First-principles data

HCOOH* → COOH* + H* on Mo(110) precovered with 6.2 O/nm² (periodic surface cell of 1.12 square nanometres) was studied in RPBE//rev-vdW-DF2 (remark: the barrier may be too high, as the path starts above the reactants' lowest state; the layer rearranges into a higher form than its reference, and a lower one may exist), where its activation energy from the adsorbed reactant equals 0.35 eV.
the reaction CH3I* → CH3* + I* on Co/Si-terminated CoSi2(110) was studied in optB88-vdW//rev-vdW-DF2 (remark: the same calculation in rev-vdW-DF2 missed its lab check), where its activation energy from the adsorbed reactant equals 0.90 eV and its saddle-point energy with respect to the gaseous reactant equals 0.03 eV.
the surface reaction AlH(CH3)2* → Al(CH3)2* + H* on aluminum-terminated Al3Ta(110) precovered with 3.6 N(CH3)2/nm² (periodic surface cell of 1.4 square nanometres) was studied in RPBE//rev-vdW-DF2 (remark: the reactant is unbound in this method, so this means little), where its activation energy from the adsorbed reactant equals 0.46 eV.
the reaction MoO2I* → MoOI* + O* on Mo/Si-terminated tetragonal MoSi2(110) was studied in optB88-vdW//rev-vdW-DF2 (remark: the same calculation in rev-vdW-DF2 missed its lab check), where its activation energy from the adsorbed reactant equals 0.45 eV.
Within r²SCAN+rVV10//rev-vdW-DF2, the reaction Ru(EtCp)(dmpd)* → Ru(cyclo[C(CH2CH3)CCHCHCH])(dmpd)* + H* on Ru(10-15) precovered with 1.2 (EtCp) per nm² (1.69 nm² cell, dmpd: 2,4-dimethylpentadienyl) (remark: the same calculation in rev-vdW-DF2 missed its lab check on clean surfaces' barriers) is found to have an activation energy from the adsorbed reactant of 1.15 eV and a saddle-point energy with respect to the gaseous reactant of -3.12 eV.
Within r²SCAN+rVV10//rev-vdW-DF2, CHC(O)CHCC(a) → CCCHC(C)O(a) + H(a) on the Rh(100) facet (remark: the same calculation in rev-vdW-DF2 missed its lab check) is found to have an activation energy from the adsorbed reactant of 0.73 eV.
the reaction AlH2(N(CH3)2)* → AlH(N(CH3)2)* + H* on Al/Cu-terminated η2-CuAl(001) (axes b < c < a) was studied in optB88-vdW//rev-vdW-DF2 (remark: the same calculation in rev-vdW-DF2 missed its lab check), where its activation energy from the adsorbed reactant equals 0.74 eV and its saddle-point energy with respect to the gaseous reactant equals -1.90 eV.
Within rev-vdW-DF2, the surface reaction SiCH3* → CH3* + Si* on the Si-terminated Mo5Si3(110) surface (remark: this method missed its lab check; a much lower path may exist) is found to have an activation energy from the adsorbed reactant of 1.45 eV.
the reaction Cu(hfac)(cod)* → Cu(hfac)* + cod* on Al-terminated θ-CuAl2(001) precovered with 21.9 Cu per nm² (1.83 nm² cell, cod: 1,5-cyclooctadiene, hfac: hexafluoroacetylacetonate) was studied in rev-vdW-DF2 (remark: this method missed its lab check on clean surfaces' barriers; the surface itself rearranges; the layer rearranges into a lower form than its reference; an adsorbed state may be short-lived; it may split as it lands; the barrier may be far too high, as the path may not begin at the reactant's lowest pose; counts from the reactant's rearranged layer; the top may be too high, as its layer is in a higher form than the reactant's; the layer is metastable; only an estimate, as no saddle converged), where its activation energy from the adsorbed reactant equals 0.44 eV.
Within rev-vdW-DF2, Ta(CH3O)2(NH3)(ads) → Ta(CH3O)2(NH2)(ads) + H(ads) on ε-TaN(10-11) (N termination) (remark: this method missed its lab check) is found to have an activation energy from the adsorbed reactant of 0.63 eV.
the SiH3N(CH3)2* → SiH2N(CH3)2* + H* elementary reaction on Si-terminated PtSi ((011) facet, axes b < a < c) with an Si precoverage of 15.8 per nm² (periodic surface cell of 1.58 square nanometres) was studied in RPBE//rev-vdW-DF2 (remark: the surface itself rearranges; the search may have missed a lower arrangement of the layer), where its activation energy from the adsorbed reactant equals 0.86 eV and its saddle-point energy with respect to the gaseous reactant equals 0.95 eV.
Within optB88-vdW//rev-vdW-DF2, Ti(CH3)Cl3(ads) → TiCl3(ads) + CH3(ads) on Al3Ti(110) (Al termination, H precoverage 17.1 nm⁻²) (periodic surface cell of 1.4 square nanometres) (remark: the same calculation in rev-vdW-DF2 missed its lab check on clean surfaces' barriers; the saddle has no imaginary mode on a rigid slab; the layer rearranges into a higher form than its reference, and a lower one may exist; the search may have missed a lower arrangement of the layer) is found to have an activation energy from the adsorbed reactant of 0.20 eV.
Within RPBE//rev-vdW-DF2, decomposition of adsorbed CHCCH to adsorbed CHC and adsorbed CH on Hf/N-terminated HfN(100) (remark: the saddle is mainly another motion than the bond's breaking) is found to have an activation energy from the adsorbed reactant of 2.49 eV.
the surface reaction SiIOCH(CH3)2* → CH3CH(CH3)O* + SiI* on C54 TiSi2(131) (Si/Ti termination, a < b < c setting) was studied in rev-vdW-DF2 (remark: this method missed its lab check), where its activation energy from the adsorbed reactant equals 0.39 eV.
Within rev-vdW-DF2, the decomposition of adsorbed CH3 to adsorbed CH2 and adsorbed H on silicon-terminated NbSi2(10-12) with 11.7 preadsorbed silicon atoms per square nanometer (periodic surface cell of 1.53 square nanometres) (remark: this method missed its lab check on clean surfaces' barriers; the layer has a lower arrangement that the search missed) is found to have an activation energy from the adsorbed reactant of 1.78 eV, a reverse activation energy relative to the separately adsorbed products of 1.84 eV and a transition-state energy relative to that on the clean surface, both referenced to the gas phase of 0.56 eV.
Within optB88-vdW//rev-vdW-DF2, the decomposition of adsorbed Mo(NH3)(CO)6 to adsorbed Mo(NH3)(CO)5 and CO over the Mo/N-terminated (001) surface of β-Mo2N (remark: the same calculation in rev-vdW-DF2 missed its lab check; the path may rise further; only an estimate, as no saddle converged) is found to have an activation energy from the adsorbed reactant of 0.01 eV.
CCCHCHO(a) → CHCHCC(a) + O(a) on the Ir(100) facet was studied in optB88-vdW//rev-vdW-DF2 (remark: the same calculation in rev-vdW-DF2 missed its lab check), where its activation energy from the adsorbed reactant equals 0.84 eV.
surface decomposition of AlH2F* to AlH2* + F* on the Al termination of NiAl(100) was studied in rev-vdW-DF2 (remark: this method missed its lab check), where its activation energy from the adsorbed reactant equals 0.39 eV and its saddle-point energy with respect to the gaseous reactant equals -2.20 eV.
the reaction Si2H6* → 2 SiH3* on Ni-terminated δ-Ni2Si(100) (axes b < a < c) precovered with 5.7 Cl per nm² (periodic surface cell of 1.05 square nanometres) was studied in optB88-vdW//rev-vdW-DF2 (remark: the same calculation in rev-vdW-DF2 missed its lab check on clean surfaces' barriers; the layer rearranges into a higher form than its reference, and a lower one may exist; it may split as it lands; a lower path, on which other bonds change too, may exist), where its activation energy from the adsorbed reactant equals 1.18 eV.
Within optB88-vdW//rev-vdW-DF2, the reaction Al(Me-amd)(C2H5)2* → Al(Me-amd)(C2H5)* + C2H5* on Al/Ru-terminated RuAl(110) (Me-amd: N,N'-dimethylacetamidinate) (remark: the same calculation in rev-vdW-DF2 missed its lab check) is found to have an activation energy from the adsorbed reactant of 0.42 eV and a saddle-point energy with respect to the gaseous reactant of -1.89 eV.
Within rev-vdW-DF2, the dissociation of adsorbed Si2Cl6 into adsorbed SiCl2SiCl3 and Cl on the Br-covered, Si-terminated Mo3Si(110) surface (5.9 Br nm⁻²) (periodic surface cell of 1.35 square nanometres) (remark: this method missed its lab check on clean surfaces' barriers; DFT didn't follow the whole path) is found to have an activation energy from the adsorbed reactant of 1.24 eV and a saddle-point energy with respect to the gaseous reactant of 0.84 eV.
bond cleavage in SiClN(CH3)2* yielding N(CH3)2* and SiCl* on the Sc/Si-terminated (010) facet of ScSi (axes chosen so that c < a < b) was studied in rev-vdW-DF2 (remark: this method missed its lab check; further bonds break past the saddle), where its activation energy from the adsorbed reactant equals 0.63 eV.
the reaction Zr(cyclo[CCHCHCHCH])Cl3* → ZrCl3* + cyclo[CCHCHCHCH]* on Si-terminated ZrSi2(021) (axes c < a < b) was studied in optB88-vdW//rev-vdW-DF2 (remark: the same calculation in rev-vdW-DF2 missed its lab check; close to its periodic image, so may depend on the cell's size; DFT didn't follow the whole path), where its activation energy from the adsorbed reactant equals 0.86 eV.
dissociation of adsorbed CH2CH into C2H2* and H* on Al-terminated ZrAl3(110) (D0₂₃ structure) was studied in r²SCAN+rVV10//rev-vdW-DF2 (remark: the same calculation in rev-vdW-DF2 missed its lab check), where its activation energy from the adsorbed reactant equals 0.95 eV.
Within rev-vdW-DF2, the reaction SiF2N(CH3)2* → SiFN(CH3)2* + F* on Si-terminated HfSi(210) (axes b < c < a) (remark: this method missed its lab check) is found to have an activation energy from the adsorbed reactant of 0.27 eV.
Within RPBE//rev-vdW-DF2, the decomposition of adsorbed W(CH3)6 to adsorbed W(CH2)(CH3)5 and adsorbed H on silicon-terminated tetragonal WSi2(112) with 14.5 extra silicon atoms preadsorbed per square nanometer (periodic surface cell of 1.24 square nanometres) (remark: an adsorbed state may be short-lived; the search may have missed a lower arrangement of the layer; a lower path, on which other bonds change too, may exist; the barrier may be too low, as DFT didn't follow the whole path; the reactant is unbound in this method, so this means little) is found to have an activation energy from the adsorbed reactant of 1.43 eV.
Within r²SCAN+rVV10//rev-vdW-DF2, the reaction ScCp2Cl* → ScCpCl* + (Cp)* on Al/Sc-terminated Al3Sc(111) precovered with 15.3 Al per nm² (periodic surface cell of 2.03 square nanometres) (remark: the same calculation in rev-vdW-DF2 missed its lab check on clean surfaces' barriers; the surface itself rearranges; the layer rearranges into a higher form than its reference, and a lower one may exist; only an estimate, as no saddle converged; DFT didn't follow the whole path) is found to have an activation energy from the adsorbed reactant of 1.18 eV and a saddle-point energy with respect to the gaseous reactant of -0.38 eV.
Within rev-vdW-DF2, CCNH(a) → CCN(a) + H(a) on the Pt(111) facet (remark: this method missed its lab check) is found to have an activation energy from the adsorbed reactant of 1.05 eV.
Within rev-vdW-DF2, SiH3Cl(ad) → SiH3(ad) + Cl(ad) on Ni/Si-terminated NiSi(111) precovered with CO at 8.6 × 10¹⁴ cm⁻² (periodic surface cell of 1.16 square nanometres) (remark: this method missed its lab check on clean surfaces' barriers; the surface itself rearranges; the barrier may be too high, as the path starts above the reactants' lowest state; the layer rearranges into a higher form than its reference, and a lower one may exist) is found to have an activation energy from the adsorbed reactant of 2.05 eV.
surface decomposition of AlClI* to AlI* + Cl* on the Al termination of Ni2Al3(10-11) was studied in RPBE//rev-vdW-DF2, where its activation energy from the adsorbed reactant equals 0.28 eV.
the reaction SiH3N(CH3)2* → N(CH3)2* + SiH3* on Si/Ti-terminated Ti5Si3(0001) was studied in r²SCAN+rVV10//rev-vdW-DF2 (remark: the same calculation in rev-vdW-DF2 missed its lab check; run without spin, with rev-vdW-DF2's change with spin added; the program warned about an electronic state; it probably has a faster way to split), where its activation energy from the adsorbed reactant equals 0.73 eV and its saddle-point energy with respect to the gaseous reactant equals -2.51 eV.